Simulation summary

We ran RPBE on Fe₂CoPt₂MnNi₂ (C2/m) and found that its electronic DOS in a window of about ±0.4 eV centered on the Fermi energy is 0.833 states/eV per atom, its spin polarisation in the vicinity of the Fermi level is -41.06 % and its largest on-site spin moment is 3.266 μB. When ordered Ta₀.₈Nb₀.₂C (R3̄m) is calculated with LDA, the electronic DOS in a window of about ±0.4 eV centered on the Fermi energy is 0.338 states/eV per atom. We ran GGA-PBEsol on a Pb substitutional on Hf (Pb_Hf) (site 2 of 3) in Hf₃CN₂ (P3̄m1) (5.56% Pb) and found that its electronic DOS in a window of about ±0.4 eV centered on the Fermi energy is 0.252 states/eV per atom. When an Al substitutional on Si (Al_Si) (next to 2 Si, 3 Ti and 4 Zr) in ordered Zr₀.₅Ti₀.₅Si (Pmn2₁) (1 in 16) is calculated with r²SCAN, the electronic DOS in a window of about ±0.4 eV centered on the Fermi energy is 0.366 states/eV per atom. We ran PW91 on Hf2CuAl3 (R-3m) and found that its electronic DOS in a window of about ±0.4 eV centered on the Fermi energy is 0.683 states/eV per atom. When a vanadium substitutional on W in WGeSi (I4mm) (20% V) is calculated with GGA-PBE, the electronic DOS in a window of about ±0.4 eV centered on the Fermi energy is 0.258 states/eV per atom. When ZrTiC2 (P4/mmm) is calculated with LDA, the electronic DOS in a window of about ±0.4 eV centered on the Fermi energy is 0.167 states/eV per atom. When vanadium monoboride (Fm3̄m) is calculated with GGA-PBEsol, the electronic DOS in a window of about ±0.4 eV centered on the Fermi energy is 0.279 states/eV per atom. When a Br substitutional on Te (Br_Te) in Hf₃SSe₄Te (P3m1) (1 in 4) is calculated with r²SCAN (remark: doubtful), the electronic DOS in a window of about ±0.4 eV centered on the Fermi energy is 0.145 states/eV per atom. When a neutral Co-on-Pt antisite defect (Co_Pt) in FeCo₂Pt (Pmmm) (32-atom cell) is calculated with r²SCAN+rVV10, the electronic DOS in a window of about ±0.4 eV centered on the Fermi energy is 0.869 states/eV per atom, the spin polarisation in the vicinity of the Fermi level is -70.15 %, the total spin magnetic moment of the cell is 57.52 μB and the largest on-site spin moment is 2.989 μB. We ran GGA-PBE on a B substitutional on N (B_N) (next to 3 Hf and 3 Zr) in HfZrTiN₃ (P3m1) (1 in 12) and found that its electronic DOS in a window of about ±0.4 eV centered on the Fermi energy is 0.350 states/eV per atom. When a neutral Pt vacancy in PtTe2 (P-3m1) (27-atom cell) is calculated with GGA-PBE, the electronic DOS in a window of about ±0.4 eV centered on the Fermi energy is 0.450 states/eV per atom. We ran LAK on Zr₂WMoAl₁₂ (Pmmm) and found that its electronic DOS in a window of about ±0.4 eV centered on the Fermi energy is 0.251 states/eV per atom. We ran LDA on Pt₅NiGe₃Si (Amm2) and found that its electronic DOS in a window of about ±0.4 eV centered on the Fermi energy is 0.400 states/eV per atom. We ran r²SCAN on CaMn2PAs (P3m1) (remark: doubtful: it relaxed to a cell whose proportions differ from the given one's by over 8%) and found that its electronic DOS in a window of about ±0.4 eV centered on the Fermi energy is 0.312 states/eV per atom, its spin polarisation in the vicinity of the Fermi level is -22.41 % and its largest on-site spin moment is 4.244 μB. We ran GGA-PBEsol on a C substitutional on N (C_N) (site 3 of 3) in Al₄N₃P (P3m1) (8.33% C) and found that its electronic DOS in a window of about ±0.4 eV centered on the Fermi energy is 0.051 states/eV per atom. We ran revPBE+D3(BJ) on aluminum (Fm3̄m) and found that its electronic DOS in a window of about ±0.4 eV centered on the Fermi energy is 0.392 states/eV per atom, its G_H is 40.53 GPa, its E_Hill is 106.1 GPa, its stiffness matrix element C11 is 135.5 GPa, its stiffness matrix element C12 is 71.32 GPa and its stiffness matrix element C44 is 47.36 GPa. Measurements on Al (Fm-3m) find a shear modulus of 26.2 GPa (fcc, 99.996 mass% purity), a Young's modulus of 70.3 GPa (isotropic), a C11 of 108.2 GPa (single crystal, 293 K, isothermal), a C12 of 62.2 GPa (fcc, single crystal, 298 K) and a C44 of 28.5 GPa (fcc). When PtAg₂Au₃ (P4mm) is calculated with LDA, the electronic DOS in a window of about ±0.4 eV centered on the Fermi energy is 0.358 states/eV per atom. We ran rev-vdW-DF2 on a Sb substitutional on Bi (Sb_Bi) in C15 CsBi₂ (1 in 16) (remark: doubtful) and found that its electronic DOS in a window of about ±0.4 eV centered on the Fermi energy is 0.357 states/eV per atom. When PdNi6AgIn4 (Pmm2) is calculated with GGA-PBE, the electronic DOS in a window of about ±0.4 eV centered on the Fermi energy is 0.745 states/eV per atom. When the neutral Th vacancy (V_Th) (next to 4 Ge and 3 Si) in ordered ThSi₀.₅Ge₀.₅ (Pmc2₁) (32-atom cell) is calculated with r²SCAN, the electronic DOS in a window of about ±0.4 eV centered on the Fermi energy is 0.625 states/eV per atom. When a Sc substitutional on Hf (Sc_Hf) in ordered Hf₀.₅Zr₀.₅Al₃ (I4mm) (20% Sc) is calculated with SCAN, the electronic DOS in a window of about ±0.4 eV centered on the Fermi energy is 0.268 states/eV per atom. When a neutral S-on-Cu antisite defect (S_Cu) in copper gallium sulfide (P4/mmm) (32-atom cell) is calculated with GGA-PBEsol, the electronic DOS in a window of about ±0.4 eV centered on the Fermi energy is 0.319 states/eV per atom. When ZrSi2-type hafnium digermanide is calculated with GGA-PBEsol, the electronic DOS in a window of about ±0.4 eV centered on the Fermi energy is 0.281 states/eV per atom.